Simulation summary

We ran r2SCAN+rVV10 on La₂AlSe in No. 63 and found that its interband ε2 (0.5 eV) is 43, its interband ε2 (0.75 eV) is 38, its interband ε2 (1 eV) is 25, its interband ε2 (1.25 eV) is 15, its interband ε2 (1.5 eV) is 11 and its interband ε2 (2 eV) is 10.